DFT results

orthorhombic intermetallic Fe8InGaAl6 [Fmmm, orthorhombic], without spin polarization by BEEF-vdW (remark: doubtful: it includes the strain energy of another functional's geometry) → energy relative to the ferromagnetic start 48.52 meV per Fe atom
monoclinic intermetallic Ta2WMo6 [C2/m, monoclinic] by EAM (force field) → shear modulus (Hill average) 113.6 GPa, Young's modulus (Hill average) 297.4 GPa, Poisson's ratio (Hill average) 0.309, longitudinal speed of sound in a polycrystal 5.653 km/s, transverse speed of sound in a polycrystal 2.974 km/s, elastic Debye temperature 392.0 K